First-principles data

RPBE on r2SCAN geometries gives Os on Si's site in NbSi2 (space group P6222) (remark: not checked against measurements) a solution energy (against bulk Os and bulk Si) of 2.17 eV.

PBEsol on r2SCAN geometries gives an extra Ag atom in organosilicate glass (SiCOH) with CH2 as a quarter of its bridges (charge 0, mean over cells' lowest sites) (remark: not checked against measurements; the glass is a bond-switching model) a solution energy (against bulk Ag) of 2.87 eV and a solution energy (against a free Ag atom) of -0.22 eV.

PBE0-D3(BJ) on r2SCAN+rVV10 geometries predicts that one H2 molecule in Sc2O3 glass (site of lowest insertion energy in one supercell, nearest atom of the unperturbed glass 2.11 Å from its center, tightest contact H–O 2.06 Å) (remark: not checked against measurements; a learned potential made the glass; bonds of the glass change; for the intact gas, which may also react with the glass) has a solution energy (from the free gas, negative if bound) of 0.12 eV.

PBEsol on r2SCAN geometries predicts that a Ti atom occupying a Nb lattice site (Ti_{Nb}) in Nb4N3 (space group I4/mmm, No. 139) (lowest-energy inequivalent site, rich limits bounded by the elemental phases or spontaneous vacancy formation, competing compounds not considered) (remark: not checked against measurements) has a solution energy (Nb-rich, Ti from bulk Ti) of -1.16 eV and a solution energy (N-rich, Ti from bulk Ti) of -3.20 eV.

HSE06 on r2SCAN geometries gives Ni interstitial in a-Al3O3N (charge state +3, EF at midgap, averaged over the lowest-energy site of each cell) (remark: not checked against measurements; a learned potential made the glass; the glass settled further in some cells) a solution energy (against a free Ni atom) of -0.32 eV.

r2SCAN gives Ti interstitial in a-HfAl2O5 (charge state +2, EF at midgap, averaged over the lowest-energy site of each cell) (remark: not checked against measurements; a learned potential made the glass; the glass settled further in some cells) a solution energy (against bulk Ti) of -1.38 eV and a solution energy (against a free Ti atom) of -6.02 eV.

r2SCAN predicts that a Na atom occupying a W lattice site (Na_{W}) in W2C (tungsten semicarbide) (space group P-31m, No. 162) (rich limits from the elemental reference phases or the onset of spontaneous vacancy formation, neglecting secondary compound phases) (remark: not checked against measurements) has a solution energy (W-rich, Na from bulk Na) of 1.58 eV and a solution energy (C-rich, Na from bulk Na) of 1.54 eV.

optB86b-vdW on r2SCAN geometries gives Hf on Nb's site in NbB2 (space group P6/mmm) (remark: not checked against measurements) a solution energy (against bulk Hf and bulk Nb) of -0.90 eV.